Simulation summary

Q: What does GW (G0W0@HSE06) give for ordered In0.8Al0.2As in No. 82?
A: The computed smallest direct gap is 0.935 eV.

Q: What does DFT-PBEsol give for Na5PS in P4/mmm?
A: The computed smallest direct gap is 0.754 eV.

Task: estimate the rVV10 result for InSbGeTe4 in R3m (remark: doubtful: the gap is so narrow that the bands may be crossed or inverted).
Answer: computed smallest direct gap 0.575 eV

Q: What does DSH give for Li10N3Br in No. 187 (+1% equibiaxial strain in (0001))?
A: The computed smallest direct gap is 3.554 eV.